α-cristobalite SiO2(101) with 4.9 OCH3 per nm², C atom (in C3H9Si; bonded to 3 H and Si; one of 3 alike) of reacted SiMe3(NMe2) (split into C3H9Si (on O) and C3H9N (with CH3 from the slab, with no bond to the surface)), coverage 0.61 per nm²; r2SCAN on r2SCAN+rVV10 geometries (remark: other products may be lower); ground-state Bader charge of C: -0.66 e; q_Bader(C) with the core hole (hole charge included): -1.40 e; gain in QTAIM electron population of the adsorbate due to the core hole (exaggerates the charge transfer): 0.08; range of initial-state C 1s core-level shifts among like atoms (max − min): 0.26 eV
diffusion of the interstitial H along the coincidence interface of Si-terminated CoSi2(111) with Si-terminated 3C-SiC(111), matched at 9:13 surface cells, rotated by 13.9°, SiC strained by 1.5% and 1.5%; DFT (PBEsol) (remark: the same calculation in r2SCAN missed its lab check; an idealized interface); migration barrier along [-101]: 1.03 eV; migration barrier along [1-21]: 1.03 eV; lowest-direction migration energy relative to bulk: 0.72 eV; migration barrier in the easiest direction minus the bulk's, plus the segregation energy: -0.10 eV